Calculated properties

According to DFT-PBEsol, a 5-atom Mg cluster on bare β-Mo2N(001) (most stable flat-lying geometry) has a shortest Mg-Mg distance in the cluster of 3.01 Å, a shortest distance to a surface N atom of 2.11 Å, a total Bader charge of the cluster of 4.98 e, a Σm_Hirshfeld over the cluster atoms (spin only) of 0.0 μ_B and an adhesion energy from a single-point free-cluster reference at the supported geometry (positive if bound) of 9.70 eV.
At the r²SCAN+rVV10 level, magnesium cluster containing 5 atoms, supported on ruthenium(0001) (most stable flat-lying geometry) (remark: the program warned about an electronic state) shows a shortest Mg-Mg distance in the cluster of 3.05 Å, a shortest distance to a surface Ru atom of 2.56 Å, a total Bader charge of the cluster of 5.58 e, a Σm_Hirshfeld over the cluster atoms (spin only) of 0.0 μ_B and an adhesion energy from a single-point free-cluster reference at the supported geometry (positive if bound) of 11.56 eV.
At the r²SCAN+rVV10 level, Mg_6 on bare Si(100)-p(2×2) with tilted (buckled) dimers (most stable structure that is 3D or stands on the surface) (remark: may include a change of the surface itself; an atom lies within the surface) shows a shortest Mg-Mg distance in the cluster of 2.90 Å, a shortest distance to a surface Si atom of 2.58 Å, a Σm_Hirshfeld over the cluster atoms (spin only) of 0.6 μ_B and an adhesion energy from a single-point free-cluster reference at the supported geometry (positive if bound) of 9.39 eV.